Calculated properties

TaC (tantalum carbide) (space group Fm-3m), solute Sb atoms, chemical-potential range limited by precipitation of the pure elements or by vacancies forming spontaneously, without other compounds as competing phases by RPBE on r2SCAN geometries (remark: the same calculation in r2SCAN missed its lab check; may not be converged with the cell's size; this route is in doubt) -> Q (V_C mechanism, equilibrium, Ta-rich, from the most stable site) 5.76 eV, equilibrium activation energy Q for diffusion via C vacancies in the C-rich limit, measured from its lowest-energy site 7.00 eV
WC (tungsten carbide) (space group P-6m2), solute Be atoms, chemical-potential range limited by precipitation of the pure elements or by vacancies forming spontaneously, without other compounds as competing phases by RPBE on r2SCAN geometries (remark: the same calculation in r2SCAN missed its lab check) -> Q (V_C mechanism, equilibrium, W-rich, from the most stable site) 6.92 eV, equilibrium activation energy Q for diffusion via C vacancies in the C-rich limit, measured from its lowest-energy site 7.73 eV